DFT results

Calculations on HfNb$_2$C$_2$N (P3m1, #156) with PET-OMat-S (machine-learned potential) yield an energy of formation of -0.9 eV/atom. Calculations on ScSb$_3$STe$_5$ (Pm, #6) with HISS yield a calculated smallest direct gap of 1.233 eV. Calculations on HfZrTiS6 (No. 8) (+2.4% strain applied along the [010] axis) with HSE06+D3(BJ) yield a calculated smallest direct gap of 1.387 eV. Calculations on ZrTiSi$_2$O$_8$ (Immm, #71) with PBEsol yield a volume of 10 Å³/atom. Calculations on SrRhO$_6$I (P312, #149) with HSE06 yield a calculated band gap of 3.3 eV. Calculations on BSi$_2$P (I$\bar{4}$2d, #122) (+2.4% strain along [100], no Poisson relaxation) with r2SCAN50 yield a calculated band gap of 2.9 eV. With PBEsol, we obtain for CGe$_2$ (I4$_1$/amd, #141) a volume of 15 Å³/atom. Calculations on SnSiGe$_2$ (P3m1, #156) with PET-OMat-S (machine-learned potential) (remark: without LO-TO splitting) yield a top optical phonon of 371 cm-1. Calculations on Mo$_2$Zn$_2$C (P6$_3$/mmc, #194) with PBEsol yield a lowest optical phonon at the zone centre (negative if imaginary) of -42.93 cm⁻¹. Calculations on Zn$_2$Si$_2$SbAs$_3$ (C2, #5) with PBEsol yield a hole mass (harmonic mean over directions) of 0.122 m_e, a shear modulus (Hill average) of 40.47 GPa, a Young's modulus (Hill average) of 101.7 GPa, a highest zone-centre vibration of the computed cell of 378.4 cm⁻¹, an energy of mixing from ZnSiAs2 and ZnSiSb2 in the I-42d structure of 17.14 meV/atom and a Poisson's ratio (Hill average) of 0.256. Calculations on akimotoite (MgSiO3) (R-3) (+4.5% shear strain between [11-20] and [0001]) with r2SCAN+D3(BJ) yield an energy relative to the unstrained cell of 6.315 meV/atom and a shear stress of 5.183 GPa. With Stillinger-Weber (force field), we obtain for Cd$_3$Zn$_3$SeTe$_5$ (P3m1, #156) (at 1 gigapascals) (remark: without LO-TO splitting) a top optical phonon of 293 cm-1. Calculations on magnetite (Fe$_3$O$_4$) (Fd$\bar{3}$m, #227) (under uniaxial strain of -1.5% in the [001] direction) with PBEsol yield a density of states within about 0.4 eV of the Fermi level of 0.860 states/eV per atom, a spin polarisation near the Fermi level of -93.52 % and a largest spin moment on one atom of 3.150 μB. Experiment gives unstrained Fe3O4 (Fd-3m) an ordered moment of 3.82 μB (for Fe, A site, polarized neutron diffraction). Calculations on LaBiO2Se (P21/m) (-1.5% uniaxial strain along [001]) with r2SCAN yield a longest distance from La to its first shell of neighbours of 2.432 Å and a mean transverse strain of 0.518 %. Calculations on VMo2B2 (P4/mbm) with PBEsol (remark: without LO-TO splitting) yield a top optical phonon of 687 cm-1. Calculations on L21 Co$_2$MnGa with HSE06 (remark: doubtful) yield a volume of 14 Å³/atom. With PET-OMat-S (machine-learned potential), we obtain for Y$_5$InN$_6$ (P2/m, #10) (ε$_{biax}$ = +0.8% in the (010) plane) a volume of 15 Å³/atom. With LDA, we obtain for AlGa2PBi2 (I-4m2) (remark: without LO-TO splitting) a top optical phonon of 333 cm-1. With r2SCAN, we obtain for NiBi2 (C2/m) (at 1.5 GPa) a density of states within about 0.2 eV of the Fermi level of 0.433 states/eV per atom. Calculations on Ba$_2$AuIn$_3$ (Cm, #8) (at 8 gigapascals) with HSE06 yield a volume of 27 Å³/atom. Calculations on MnAl (Pm-3m) (+2% biaxial strain in the (111) plane, other dimensions held) with r2SCAN (remark: without LO-TO splitting) yield a top optical phonon of 306 cm-1. Calculations on NbZn (P4/mmm) with PET-MAD-S 1.6 (machine-learned potential) yield a lowest optical phonon at the zone centre (negative if imaginary) of 168.4 cm⁻¹. With PBEsol, we obtain for NaLi$_2$WO$_3$F$_3$ (R3, #146) a hole mass (harmonic mean over directions) of 4.028 m_e, a shear modulus (Hill average) of 30.83 GPa, a Young's modulus (Hill average) of 77.66 GPa, an elastic constant C11 of 103.9 GPa, an elastic constant C12 of 35.03 GPa and an elastic constant C13 of 27.76 GPa. With optB88-vdW, we obtain for K$_2$LiSb (F$\bar{4}$3m, #216) a volume of 30 Å³/atom.